[DFT (r2SCAN)] LiSr2PtN2 (lithium strontium platinum nitride) (space group Pmmm, No. 47): width of hyperbolic range = 1.77 eV, mean interband ε2 from 800 to 2500 nm = 0.37
[DFT (r2SCAN)] Hf6RuRh5 (space group Cmmm): unscreened plasma energy of free electrons = 5.60 eV, least unscreened plasma energy over polarisations = 4.96 eV, lowest plasmon = 12.34 eV, plasmonic quality −ε1/ε2 at 633 nm = 0.34, sunlight absorbed by an opaque piece = 41 %, daylight through a 10 nm film = 47 %
[r2SCAN+rVV10] nido-hexaborane (B6H10) (space group Cmc2_1, No. 36): bulk over shear modulus = 1.99, longitudinal sound speed = 3.89 km/s, transverse sound speed = 2.14 km/s, mean sound speed = 2.38 km/s, Debye temperature = 344 K, minimum lattice thermal conductivity = 1.1 W/(m K)
[DFT (r2SCAN)] intermetallic HfNbAl2 (space group P4/mmm, No. 123): interband ε2 (0.5 eV) = 40, interband ε2 (0.75 eV) = 45, interband ε2 (1 eV) = 32, interband ε2 (1.25 eV) = 26, interband ε2 (1.5 eV) = 23, interband ε2 (2 eV) = 13
[DFT (r2SCAN)] Rb2AlHF4 (space group P4/mmm, No. 123): quadrupole coupling size (Al) = 5.77 MHz, highest NQR line (Al) = 1.73 MHz, field gradient Vzz (H) = 1.10 ×10²¹ V/m², field gradient's asymmetry (H) = 0.00, quadrupole coupling size (H) = 0.076 MHz, highest NQR line (H) = 0.057 MHz
[DFT (r2SCAN)] Cs6BaF8 (space group Fm-3m): energy above hull = 34 meV/atom, cohesive energy = 3.97 eV/atom, density = 4.17 g/cm³
[DFT (r2SCAN)] intermetallic Ni6Ga5 (space group C2/m, No. 12): computed band gap = 0.00 eV
[DFT (r2SCAN)] intermetallic VFePt2 (space group P4/mmm, No. 123): reflectance (450 nm) = 61 %, reflectance (550 nm) = 63 %, reflectance (633 nm) = 64 %, reflectance (650 nm) = 64 %